[PBEsol] La1 Lu1 O3 (space group P21/m), -1.2% biaxial strain parallel to (100): ΔE vs. the undeformed cell = 3.449 meV atom⁻¹, average in-plane stress (tensile positive) = -3.133 GPa
[CHGNet 0.3.0 (machine-learned potential)] rhombohedral Ni3Se2, -0.5% biaxial strain parallel to (0001): ΔE vs. the undeformed cell = 0.329 meV atom⁻¹, average in-plane stress (tensile positive) = -0.689 GPa
[PBEsol] TaNbO5 (space group Pm), +1% biaxial strain in the (001) plane: ΔE vs. the undeformed cell = 3.734 meV atom⁻¹, average in-plane stress (tensile positive) = 4.655 GPa
[PBE] In3GaP4 (space group R3m), -1% uniaxial strain along [0001]: ΔE vs. the undeformed cell = 0.964 meV atom⁻¹, longitudinal stress in uniaxial tension (+) or compression (−) = -1.158 GPa
[rigid-ion Morse (force field)] ordered Sn0.75Ge0.25O2 (space group C2/m), -3% biaxial strain parallel to (001): ΔE vs. the undeformed cell = 24.25 meV atom⁻¹, average in-plane stress (tensile positive) = -11.77 GPa
[PBEsol] Hf1 O6 Pb2 Sn1 (space group P4/m), -1.5% biaxial strain parallel to (001): ΔE vs. the undeformed cell = 5.874 meV atom⁻¹, average in-plane stress (tensile positive) = -4.528 GPa
[PET-MAD-S 1.6 (machine-learned potential)] Ge1 Se1 Sn2 Te2 (space group P-3m1), -1.5% (10-10) biaxial strain, out-of-plane dimension fixed: ΔE vs. the undeformed cell = 4.183 meV atom⁻¹, average in-plane stress (tensile positive) = -1.627 GPa
[SevenNet-l3i5 (machine-learned potential)] L10 NiFe (space group P4/mmm), +2% biaxial strain parallel to (001): ΔE vs. the undeformed cell = 4.892 meV atom⁻¹, average in-plane stress (tensile positive) = 3.186 GPa
[MACE-MPA-0 (machine-learned potential)] Hf3 N6 Ta2 W1 (space group P-6), uniaxial strain ε = +3.6% along [1-100]: ΔE vs. the undeformed cell = 7.596 meV atom⁻¹, longitudinal stress in uniaxial tension (+) or compression (−) = 5.812 GPa
[PET-OMAD-S+D3(BJ) (machine-learned potential)] ordered Cd0.75Zn0.25Se (space group P3m1), strained +1.5% in shear between [11-20] and [1-100]: ΔE vs. the undeformed cell = 0.251 meV atom⁻¹, τ_shear = 0.207 GPa
[PBEsol] Al1 As2 Br2 Nb1, two-dimensional structure, +1.6% equibiaxial in-plane strain: ΔE vs. the undeformed cell = 2.226 meV atom⁻¹, average in-plane stress (tensile positive) = 0.672 N/m
[PET-OMAD-S+D3(BJ) (machine-learned potential)] Mg1 S2 Se1 Zn2 (space group P3m1), +3% biaxial strain parallel to (0001): ΔE vs. the undeformed cell = 14.41 meV atom⁻¹, average in-plane stress (tensile positive) = 3.602 GPa
[PET-MAD-S 1.6+D3(BJ) (machine-learned potential)] As4 Ba3 Cd2 (space group C2/m), under uniaxial strain of -3.6% in the [010] direction, other dimensions fixed: ΔE vs. the undeformed cell = 10.27 meV atom⁻¹, longitudinal stress in uniaxial tension (+) or compression (−) = -3.184 GPa
[LDA] ordered Sn0.75Si0.25 (space group P-4m2), -4.5% (100) biaxial strain, out-of-plane dimension fixed: ΔE vs. the undeformed cell = 54.80 meV atom⁻¹, average in-plane stress (tensile positive) = -6.729 GPa
[r2SCAN] ordered InP0.2As0.8 (space group Cm), -1.5% biaxial strain parallel to (001): ΔE vs. the undeformed cell = 4.019 meV atom⁻¹, average in-plane stress (tensile positive) = -1.540 GPa
[PBEsol] HgZn3S2Se2 (space group Cm), +1.5% uniaxial strain along [100]: ΔE vs. the undeformed cell = 1.086 meV atom⁻¹, longitudinal stress in uniaxial tension (+) or compression (−) = 1.243 GPa
[PET-OMAD-S+D3(BJ) (machine-learned potential)] In1 Te1 (space group R3m), -1.2% biaxial strain parallel to (0001): ΔE vs. the undeformed cell = 1.962 meV atom⁻¹, average in-plane stress (tensile positive) = -0.780 GPa
[rigid-ion Morse (force field)] ilmenite-type ZnSnO3, +1% biaxial strain parallel to (10-10): ΔE vs. the undeformed cell = 1.727 meV atom⁻¹, average in-plane stress (tensile positive) = 2.389 GPa
[PBE] Al1 Se2 Ta1 Te2, two-dimensional structure, uniaxial Δa/a0 = +1.5%, with a the shortest lattice vector (remark: doubtful): ΔE vs. the undeformed cell = 1.471 meV atom⁻¹
[LDA] Bi2 S6 Ti1 (space group Fdd2), -1.5% biaxial strain parallel to (001): ΔE vs. the undeformed cell = 1.430 meV atom⁻¹, average in-plane stress (tensile positive) = -0.549 GPa
[PBE] Ag1 F5 Li4 (space group C2/m), +1.5% biaxial strain parallel to (001): ΔE vs. the undeformed cell = 1.395 meV atom⁻¹, average in-plane stress (tensile positive) = 1.357 GPa
[MACE-MPA-0 (machine-learned potential)] ε-Ti2N, -1.6% biaxial strain parallel to (001): ΔE vs. the undeformed cell = 7.998 meV atom⁻¹, average in-plane stress (tensile positive) = -6.728 GPa
[r²SCAN+D3(BJ)-ATM] Ba1 O8 P2 Sn1 (space group C2/m), uniaxial strain ε = +1.6% along [001]: ΔE vs. the undeformed cell = 1.249 meV atom⁻¹, longitudinal stress in uniaxial tension (+) or compression (−) = 1.780 GPa
[PET-MAD-S 1.6+D3(BJ) (machine-learned potential)] Be3 C1 S1 (space group P3m1), -3.6% (0001) biaxial strain, out-of-plane dimension fixed (remark: doubtful: it relaxed to a cell whose proportions differ from the given one's by over 8%): ΔE vs. the undeformed cell = 35.57 meV atom⁻¹, average in-plane stress (tensile positive) = -14.84 GPa
[PBE] Mg2CdZnSe4 (space group Pm), +1% uniaxial strain along [100]: ΔE vs. the undeformed cell = 0.523 meV atom⁻¹, longitudinal stress in uniaxial tension (+) or compression (−) = 0.633 GPa
[rigid-ion Morse (force field)] Mg1 O3 Zn2 (space group Cmc21), +2% biaxial strain parallel to (010): ΔE vs. the undeformed cell = 4.257 meV atom⁻¹, average in-plane stress (tensile positive) = 2.922 GPa
[r²SCAN+D3(BJ)] ordered Mg0.25Zn0.75S (space group P3m1), -0.75% biaxial strain parallel to (0001): ΔE vs. the undeformed cell = 1.051 meV atom⁻¹, average in-plane stress (tensile positive) = -1.131 GPa
[SevenNet-0 (machine-learned potential)] Co1 Ni1 W2 (space group Pmmm), +0.75% biaxial strain parallel to (001): ΔE vs. the undeformed cell = 1.465 meV atom⁻¹, average in-plane stress (tensile positive) = 2.416 GPa
[WC] Bi1 O6 Sr2 Ta1 (space group Amm2), +2% (010) biaxial strain, out-of-plane dimension fixed: ΔE vs. the undeformed cell = 5.336 meV atom⁻¹, average in-plane stress (tensile positive) = 2.417 GPa
[EAM (force field)] Cu3Al (space group P4/mmm), -1.5% uniaxial strain along [001]: ΔE vs. the undeformed cell = 0.622 meV atom⁻¹, longitudinal stress in uniaxial tension (+) or compression (−) = -1.097 GPa
[LDA] ordered W0.5Mo0.5Te2 (space group P-6m2), +3% biaxial strain parallel to (0001): ΔE vs. the undeformed cell = 22.82 meV atom⁻¹, average in-plane stress (tensile positive) = 4.836 GPa
[LDA] IrNiGeSi (space group Pmc21), +2.4% uniaxial strain along [001] (remark: doubtful): ΔE vs. the undeformed cell = 4.676 meV atom⁻¹